TiBr4(ads) on freestanding ML-MoS2, coverage 0.72 per nm², intact / r2SCAN+rVV10 / shortest nonbonded Ti···S distance between adsorbate Ti and surface S 4.08 Å / largest change in Br-Ti bond length on adsorption 0.003 Å